| Crystal | Case | Functional | Remark | Result |
|---|---|---|---|---|
| reaction CH* → C* + H* on Ni-terminated δ-Ni2Si(100) (axes b < a < c) precovered with 13.4 Si per nm² | in-plane cell area 1.05 nm² | optB88-vdW//rev-vdW-DF2 | the same calculation in rev-vdW-DF2 missed its lab check on clean surfaces' barriers; the surface itself rearranges | reverse reaction barrier with respect to separately adsorbed products 1.37 eV |
| the reaction CH* → C* + H* on Co/Si-terminated CoSi(100) precovered with 15.4 Si per nm² | 1.17 nm² cell | optB88-vdW//rev-vdW-DF2 | the same calculation in rev-vdW-DF2 missed its lab check on clean surfaces' barriers; the surface itself rearranges; the layer rearranges into a higher form than its reference, and a lower one may exist | reverse reaction barrier with respect to separately adsorbed products 1.56 eV |
| C2H2* → 2 CH* over Si-precovered, Si-terminated Mo3Si(110) at an extra Si density of 17.7 nm⁻² | in-plane cell area 1.35 nm² | rev-vdW-DF2 | this method missed its lab check on clean surfaces' barriers; the surface itself rearranges; an adsorbed state may be short-lived; the search may have missed a lower arrangement of the layer; the barrier may be too low, as DFT didn't follow the whole path | reverse reaction barrier with respect to separately adsorbed products 1.70 eV |
| the reaction SiH3Cl* → SiH2Cl* + H* on Ru/Si-terminated CsCl-type RuSi(110) precovered with 2.1 tmm per nm² | 0.97 nm² cell, tmm: trimethylenemethane | r2SCAN+rVV10//rev-vdW-DF2 | the same calculation in rev-vdW-DF2 missed its lab check on clean surfaces' barriers | reverse reaction barrier with respect to separately adsorbed products 0.58 eV; transition-state level on the energy profile, with the gas-phase reactant as zero -1.55 eV |